{"compound": "the reaction CHCHCHCHCH* → CHCHCCHCH* + H* on Si-terminated NiSi2(111)", "method": "optB88-vdW//rev-vdW-DF2", "remark": "not checked against measurements", "energy change of the surface reaction, each species adsorbed on its own [eV]": -0.13}
{"compound": "Si(100)-2×1 saturated with coadsorbed OH and H (one pair per dimer, all OH on one side of the row)", "system": "reaction O-H* + AlCl3 → O-AlCl2* + HCl (first ligand exchange), 1.18 nm² cell", "method": "HSE06-D3(BJ)//r2SCAN+rVV10", "remark": "r2SCAN+rVV10 missed its lab check on barriers", "E_a (from the adsorbed state) [eV]": 0.98, "E(TS) − E(separated reactants) [eV]": -1.08, "reverse barrier from the adsorbed products [eV]": 0.57}